{"formula": "In3AlGa2P6", "sg": "P31m, #157", "case": "under biaxial strain of +2% in the (0001) plane, other dimensions fixed", "xc": "PBEsol", "nearest-neighbor distance averaged over all atoms [Å]": 2.434, "minimum first-shell coordination distance d_min of Ga [Å]": 2.377, "longest Ga bond length in the first coordination shell [Å]": 2.457}
{"formula": "WCrO6", "case": "2D sheet", "xc": "PBEsol", "nearest-neighbor distance averaged over all atoms [Å]": 1.718, "vertical distance between the top and bottom atoms [Å]": 6.084, "unit cell dimension a [Å]": 3.581, "cell parameter along the b axis [Å]": 3.837, "average distance from the Cr site to its 5 nearest neighbors [Å]": 1.834}
{"formula": "HfZrNb2O8", "sg": "Pmm2, #25", "case": "under biaxial strain of +2.25% in the (001) plane, other dimensions fixed", "xc": "PBE", "nearest-neighbor distance averaged over all atoms [Å]": 2.070, "minimum first-shell coordination distance d_min of Nb [Å]": 2.056, "longest Nb bond length in the first coordination shell [Å]": 2.062}
{"formula": "Sc8InGaAl2N12", "sg": "P-1", "case": "-4.5% biaxial strain in the (001) plane, other dimensions held", "xc": "PBE", "nearest-neighbor distance averaged over all atoms [Å]": 2.121, "minimum first-shell coordination distance d_min of Ga [Å]": 2.104, "longest Ga bond length in the first coordination shell [Å]": 2.134}